Calculated properties

Sc4HfZrSi2O14 (space group Cm) / SevenNet-l3i5 (machine-learned potential) / lowest optical phonon frequency at Γ (imaginary shown as negative): 71.53 cm⁻¹
GaAlP2 (space group P3m1) / MS2 / lowest optical phonon frequency at Γ (imaginary shown as negative): 92.59 cm⁻¹
AgIn4 (space group I4/mmm) / PBE / lowest optical phonon frequency at Γ (imaginary shown as negative): 13.15 cm⁻¹
L12 MnPt3 / r2SCAN / lowest optical phonon frequency at Γ (imaginary shown as negative): 118.9 cm⁻¹
InAl2P2As (space group I-4m2) / GFN1-xTB (tight binding) / lowest optical phonon frequency at Γ (imaginary shown as negative): 58.76 cm⁻¹
MgHg2N2 (space group P-3m1) / PET-OMAD-S (machine-learned potential) / lowest optical phonon frequency at Γ (imaginary shown as negative): 55.74 cm⁻¹
antiperovskite Sc3AlC (space group Pm-3m) / PBEsol / lowest optical phonon frequency at Γ (imaginary shown as negative): 186.7 cm⁻¹
Sn3Ge6Si (space group R3m) / GFN1-xTB (tight binding) / lowest optical phonon frequency at Γ (imaginary shown as negative): 26.84 cm⁻¹
NiAs-type ZrTe (space group P63/mmc) / r2SCAN / lowest optical phonon frequency at Γ (imaginary shown as negative): 126.0 cm⁻¹
Al3SbAs2 (space group P3m1), ε_biax = -4.5% in the (0001) plane / PBE / lowest optical phonon frequency at Γ (imaginary shown as negative): 49.14 cm⁻¹
Al2TeSe (space group R3m) / PBE+D3(BJ) / lowest optical phonon frequency at Γ (imaginary shown as negative): 54.40 cm⁻¹
W2CSi (space group R-3m) / PET-OMAD-S (machine-learned potential) / lowest optical phonon frequency at Γ (imaginary shown as negative): 92.80 cm⁻¹